Calculated properties

At the PBE+U level, Rb3LiMnO4 (C2/c) shows a calculated lowest unoccupied minus highest occupied band energy on the Brillouin-zone sampling grid (can exceed the band gap, 0 if smaller than 0.1 eV) of 0.00 eV.
At the PBEsol+D3 level, an atomically thin sheet of arsenic triselenide (As2Se3) (in the As2S3 lattice) shows a valence band maximum below the vacuum level of 4.94 eV.